DFT results

1. amorphous HfO2 surface with an OH density of 6.7 nm⁻², reaction O-H* + HfCp2Cl2 → O-Hf(C5H5)Cl2* + CpH (HfCp2Cl2 = dichlorobis(cyclopentadienyl)hafnium) at a full inhibitor layer of acetic acid (bound by AcOH + OH* → C2H3O2* + H2O; 6.7 per nm²), less one molecule per cell,, 1.19 nm² periodic slab model: r2SCAN+rVV10 (remark: not checked against measurements; a surface atom is drawn up, over an unknown barrier; one patch of a glass that a learned potential made) reaction energy (from the separated reactants to the adsorbed products) -0.88 eV, reaction energy (from the separated reactants to the separated products) -0.46 eV
2. neutral Pd atom interacting with a neutral Cs atom in vacuum, state: lowest found, energy reference: free atoms: scalar-relativistic Hartree-Fock (remark: not checked against measurements) interaction energy (2.4 Å apart) 0.395 eV
3. amorphous indium gallium zinc oxide with an atomic ratio of In:Ga:Zn = 4:1:1, O atom (bonded to 3 In; to 4 In without the defect; 3.24 Å from the defect) at an O vacancy holding two H (charge +2; as one H on metal and a hydroxyl; the missing O was bonded to 3 In and 1 Ga; nearest metals In at 2.2 Å, In at 2.2 Å, In at 2.3 Å, Ga at 2.4 Å and In at 3.1 Å): HSE06 on r2SCAN geometries (remark: such values missed their lab check; a learned potential made the glass) quadrupole coupling C_Q of ¹⁷O 3.88 MHz
4. cubic Laves phase NaPt2, cell and coordinates from the r²SCAN meta-GGA: r2SCAN+SOC + Boltzmann transport with a constant mean free path (remark: not checked against measurements) transverse orbital magnetoresistance Δρ/ρ (averaged over three axes, with field times mean free path at 100 T nm) 0.91 %, transverse orbital magnetoresistance Δρ/ρ (averaged over three axes, with field times mean free path at 1000 T nm) 31 %, longitudinal orbital magnetoresistance Δρ/ρ (averaged over three axes, with field times mean free path at 100 T nm) 0.46 %, longitudinal orbital magnetoresistance Δρ/ρ (averaged over three axes, with field times mean free path at 1000 T nm) 12 %
5. reaction intermediate for Si–O bond cleavage by OH⁻ in the SiO2 cluster model Si(OH)3-OSiF3 in aqueous solution, 3 further explicit waters, etchant at 1 mol/L, associative path; at this point: adduct: ωB97M-V/SMD//B3LYP-D4 Si-O Wiberg bond order (bond to the leaving group) 0.44, intrinsic atomic orbital charge on the central Si 1.87 e, intrinsic atomic orbital charge on the leaving O -1.05 e
6. MeCpH adsorbed on α-cristobalite SiO2(101) with 4.9 single silanols per nm², molecular adsorbate, areal density 0.61 nm⁻²: r2SCAN+rVV10 net Bader charge on the adsorbate 0.06 e, vacuum level shift on adsorption -0.23 eV
7. adsorbed NH on clean RuAl(110), molecular adsorbate, areal density 1.00 nm⁻²: rev-vdW-DF2 (remark: the same calculation in r2SCAN+rVV10 missed its lab check) adsorption energy (negative if bound) -5.15 eV
8. H-terminated Si(110) (apart from the reaction site), band of the Si-H stretch of SiH bonded to three Si (3 modes per cell) at the reacting site after the step SiHCl3(g) → SiHCl2* + Cl* (at two bonded surface atoms (bare Si and bare Si)), slab model with a cell area of 1.3 nm²: PBEsol (remark: not checked against measurements; the product may have lower forms; rough, from few k-points) infrared intensity (per cell, summed over both in-plane directions) 120 km/mol
9. substitutional Al on Si sites at the (011) twin boundary in C54 TiSi2, 0.88 solute atoms per nm², axes named a < b < c: RPBE (remark: not checked against measurements; the solute's site lies off the boundary plane) segregation energy from the same sort of site in bulk TiSi2 (negative if bound) (most stable site) 0.00 eV
10. substitutional Ti on the Mo site at the (112)[1-10] symmetric tilt grain boundary of C11b MoSi2, number of solute atoms per unit GB area = 1.22 nm⁻²: PBEsol + Landauer transport (remark: the same calculation in r2SCAN missed its lab check on pure metals' clean boundaries; may not be converged; sensitive to the cell, as the crystal has few channels) specific resistance added to the clean boundary's 14.5 fΩ m², specific resistance 28.2 fΩ m², mean electron reflection probability 80.3 %, Landauer conductance per area 0.02848 ×10¹⁵ S/m²
11. gas-phase dissociation of the loosely bound GaCl(NH3)⁻ complex into GaCl⁻ and NH3: ωB97M-V//ωB97X-D3(BJ) (remark: not checked against measurements; the ion is at best metastable; a dipole-bound anion wouldn't show in this basis) dissociation energy at 0 K 0.20 eV
12. wurtzite zinc(II) oxide, Cu_Zn–N_O, charge 0, spin 1, about C1 symmetry, nucleus: O with 3 Zn at 1.96 to 1.97 Å and 1 Cu at 2.02 Å, 2.02 Å from the atom with the most spin, mean of 2 alike: HSE06 isotropic ¹⁷O hyperfine coupling a -8.45 MHz, axial ¹⁷O hyperfine coupling b (A∥ = a + 2b) -4.56 MHz, quadrupole coupling eQVzz/h of ¹⁷O -0.53 MHz, field-gradient asymmetry η 0.45, net spin on the atom (in its Voronoi cell) 0.050 electrons, net s spin on the atom (in its PAW sphere) 0.002 electrons
13. gas-phase reaction [Ca(NEt2)2]2 → 2 Ca(NEt2)2: a collision-limit estimate on ωB97M-V//PBE0-D3(BJ) (remark: not checked against measurements) log10 of an upper bound on the high-pressure rate constant in s⁻¹ (200 °C) -4.4, log10 of an upper bound on the high-pressure rate constant in s⁻¹ (300 °C) 0.1, log10 of an upper bound on the high-pressure rate constant in s⁻¹ (400 °C) 3.1
14. amorphous In-Zn oxide (In:Zn = 1:1), In atom (bonded to 5 O at 2.10 to 2.21 Å), defect-free, quenched sample 3: HSE06 on r2SCAN geometries (remark: such values missed their lab check, which had only other elements; a learned potential made the glass) quadrupole coupling C_Q of ¹¹⁵In -105 MHz
15. Al(C2H5)2(ads) → Al(C2H5)(ads) + C2H5(ads) on mixed-terminated (Al/Ir) IrAl(110): RPBE//rev-vdW-DF2 (remark: this method puts whole depositions too far uphill) reaction energy (each species adsorbed separately) -0.53 eV
16. the gas-phase dissociative electron attachment e⁻ + VBr2 → VBr⁻ + Br: r2SCAN-D4//ωB97X-D3(BJ) (remark: not checked against measurements; a ground state's spin is unsure) thermochemical threshold energy at 0 K 3.21 eV